Computed values

At the r2SCAN+rVV10 level, a single Pt adatom at a type-A step edge (square microfacet) of Au(111) (remark: this method missed its lab check on barriers) shows a hopping barrier on the upper terrace of 0.195 eV, a hopping barrier along the step's foot of 0.774 eV, a barrier for descending the step by a hop, from its upper edge of 0.703 eV, a Ehrlich-Schwoebel barrier by a hop (descent saddle less terrace saddle) of 0.364 eV, a barrier for descending the step by exchange, from its upper edge of 0.019 eV and a Ehrlich-Schwoebel barrier by exchange (descent saddle less terrace saddle) of -0.319 eV.